Q: What does OFR2 give for titanium vanadium molybdenum nitride (Ti$_{2}$VMoN$_{4}$) (P$\bar{6}$m2, no. 187)?
A: The density of states N(E) averaged over approximately E$_{F}$ ± 0.2 eV is 0.538 states/eV per atom.

Task: estimate the HSE06 result for Zn$_{4}$SSe$_{2}$Te (C2/m, no. 12).
Answer: density of states N(E) averaged over approximately E$_{F}$ ± 0.2 eV 0.089 states/eV per atom

Q: What does HISS give for Au$_{2}$ZrAl intermetallic (P4/mmm, no. 123) (remark: doubtful)?
A: The density of states N(E) averaged over approximately E$_{F}$ ± 0.2 eV is 0.526 states/eV per atom and the average v$_{F}$ is 6.558 10⁵ m/s.

Q: What does r²SCAN give for CdCuGe$_{2}$P$_{4}$ (I$\bar{4}$, no. 82)?
A: The density of states N(E) averaged over approximately E$_{F}$ ± 0.2 eV is 0.475 states/eV per atom.

Q: What does PBEsol give for hafnium palladium silicide (HfPdSi) (P$\bar{6}$2m, no. 189)?
A: The density of states N(E) averaged over approximately E$_{F}$ ± 0.2 eV is 0.379 states/eV per atom, the Voigt–Reuss–Hill shear modulus is 85.39 GPa, the polycrystalline Young's modulus (Hill) is 221.7 GPa, the energy difference ΔE with respect to the Pnma phase is 47.93 meV per atom, the Poisson's ratio ν$_{H}$ in the Hill approximation is 0.298 and the aggregate compressional wave velocity V$_{P}$ is 5.206 km/s.

Task: estimate the r²SCAN result for BaMgIn$_{3}$ intermetallic (I$\bar{4}$m2, no. 119) (-1% biaxial strain in the (001) plane).
Answer: density of states N(E) averaged over approximately E$_{F}$ ± 0.2 eV 0.294 states/eV per atom, E$_{strain}$ 1.464 meV per atom and mean in-plane stress σ$_{∥}$ (positive = tensile) -0.813 GPa

Q: What does r²SCAN give for lanthanum nickel zinc silicide (LaNiZnSi) (R3m, no. 160)?
A: The density of states N(E) averaged over approximately E$_{F}$ ± 0.2 eV is 0.644 states/eV per atom, the average v$_{F}$ is 3.636 10⁵ m/s, the orientationally averaged unscreened plasma frequency is 4.097 eV, the ω$_{p}$ (basal plane) is 4.471 eV, the bare c-axis plasma frequency ω$_{p}$,c is 3.220 eV and the ρ × λ (directional average) is 14.42 10⁻¹⁶ Ω m².

Task: estimate the SCAN result for PtCoO$_{2}$ delafossite (+2.4% biaxial strain in the (0001) plane, other dimensions held) (remark: doubtful: the average over energy may be far from the value at the Fermi level itself, and can even change the other way).
Answer: density of states N(E) averaged over approximately E$_{F}$ ± 0.2 eV 0.121 states/eV per atom